Simulation summary

BrCsF6 (space group #166), constrained to the CsClF6 lattice / HSE / computed lowest direct band-gap energy E_dir: 5.347 eV / median optical transition energy E_med: 9.528 eV
Al2Te4Zn (space group #111) / WC / computed lowest direct band-gap energy E_dir: 1.544 eV